DFT results

* a-InGaZnO₄ (cooling rate 270 K/ps), Ga atom (bonded to 6 O at 1.93 to 2.16 Å), defect-free, quenched sample 1: HSE06 on r2SCAN geometries (remark: such values missed their lab check; a learned potential made the glass) quadrupole coupling C_Q of ⁷¹Ga 5.8 MHz